Computed values

We ran HSE06@PBE on GeSiO₄ (P2₁/c, No. 14) (uniaxially strained by +2% along [001], zero transverse strain) and found that its calculated bandgap energy is 4.30 eV. When tetragonal perovskite BTO ((110) in-plane biaxial strain of +3%) is calculated with rigid-ion Morse (force field) (remark: doubtful), the lowest q = 0 optical phonon frequency ν_opt (minus sign if imaginary) is 165.3 1/cm.